DFT results

When an extra Al atom in amorphous Ge2As3Se5 (charge +3, mean over cells' lowest sites) is calculated with DFT-r2SCAN (remark: this method missed its lab check; a learned potential made the glass; the guest binds to a flaw of the glass in some cells), the distance from Al to its nearest atom is 2.40 Å.
We ran DFT-r2SCAN on Al substituting for Si at the 90° Si-core basal Shockley partial in SiC [P6_3mc, no. 186] (4H polytype, Burgers vector 1/3⟨1-100⟩, line along ⟨11-20⟩, glide plane (0001), core structure: glide set, with the single-period reconstruction, one defect per 12.3 Å of line) and found that its distance from Al to its nearest atom (at the core, charge -1) is 1.99 Å, its Löwdin charge of Al (at the core, charge -1) is 0.82 e, its distance of its best site from the core's centre (charge -1) is 2.4 Å and its excess Voronoi volume of its best site in the clean core (charge -1) is 6.2 %.